Computed values

| Crystal | System | Functional | Remark | E<sub>a</sub>(molecular desorption, 250 °C) in the Arrhenius rate law [eV] | log10[k<sub>des</sub>,mol (s⁻¹)] at 150 °C | log10[k<sub>des</sub>,mol (s⁻¹)] at 250 °C | log10[k<sub>des</sub>,mol (s⁻¹)] at 350 °C |
|---|---|---|---|---|---|---|---|
| bare Ru(0001) | tetrakis(ethylmethylamido)hafnium adsorbed on a full inhibitor layer of butanal (bound by butanal → C4H7O* + ½ H2; 3.8 per nm²), less one molecule per cell,, 1.57 nm² cell | transition-state theory on optB88-vdW//r²SCAN+rVV10 | not checked against measurements; with estimated vibrations | 1.25 | 5.5 | 8.4 | 10.3 |